Computed values

compound; symmetry; case; functional; remark; result
Ba3CaO9Sn2; P-3m1, no. 164; biaxially strained by -3% in the (10-10) plane; MACE-MPA-0 (machine-learned potential); -; "strain energy E_s 15.33 meV per atom; mean in-plane normal stress in the tension-positive convention -5.305 GPa"
BiCsGeI6; P312, no. 149; -; HSE06+BSE; -; "binding energy E_bind of the lowest momentum-direct exciton 0.784 eV; lowest dipole-allowed exciton energy 2.519 eV"
F6HgPt; R-3, no. 148; uniaxially strained by +1.6% along [0001]; DFT-HSE06; -; strain averaged over the two transverse directions -0.896 %
Bi5InSr2; I4/mmm, no. 139; -; DFT-HSE06; -; formation energy from the elements -0.5 eV per atom
MnOPSi; Pmc21, no. 26; -; DFT-PBEsol; -; "lattice constant a 3.466 Å; lattice constant b 7.928 Å; unit cell dimension c 4.455 Å; density ρ 3.526 g/cm^3; average distance from each atom to its closest neighbor 1.976 Å"
Ag3La2Pt3; Amm2, no. 38; biaxially strained by +3.6% in the (001) plane; WC; -; DOS within ~0.2 eV of E_F 0.510 states/eV per atom
Cl6GePb2; R-3m, no. 166; -; rVV10; -; "density ρ 4.419 g/cm^3; average distance from each atom to its closest neighbor 2.873 Å; lattice constant a 4.231 Å; unit cell dimension c 50.89 Å; average distance from the Cl site to its 3 nearest neighbors 2.874 Å"
CdMg2O4Zn; P3m1, no. 156; biaxially strained by +1.2% in the (0001) plane; HISS; -; "theoretical minimum direct band gap 3.038 eV; direction-averaged hole mass m_h (harmonic mean) 1.259 m_e"
Al2CIn; P63/mmc, no. 194; -; r2SCAN+D4; -; formation energy from the elements -0.1 eV per atom
C2H6N10O2; P-1, no. 2; -; DFT (LDA); doubtful; direction-averaged hole mass m_h (harmonic mean) 5.670 m_e
rhenium oxide tetrafluoride; C2/c, no. 15; -; BEEF-vdW; -; total magnetic moment per atom 0.2 μB per atom
Al3AsGaP3; R3m, no. 160; -; DFT-r2SCAN; -; formation energy from the elements -0.7 eV per atom